DFT results

an interfacial N dangling bond backed by two Si and one Ga, with F added, in Si3N4 on the polar faces of Al0.25Ga0.75N (1.3 Å into the amorphous Si3N4 from interface 1, the metal face, (0001), of Al0.25Ga0.75N against Si3N4) was studied in HSE06 (remark: one site in one model; the site was built around H, so may be tight; a lower structure may be missing; the passivant doesn't stay bonded at the defect; the defect moves or rebonds away from this site; not checked against measurements), where its F passivation (binding) energy vs. interstitial F at 4.7 Å depth in amorphous Si3N4, EF − EV = Eg/2 in Al0.25Ga0.75N, positive if bound equals -0.26 eV and its E_bind(F) referenced to F interstitial 4.7 Å deep in a-Si3N4, EF = EC of Al0.25Ga0.75N, positive for binding equals -0.26 eV.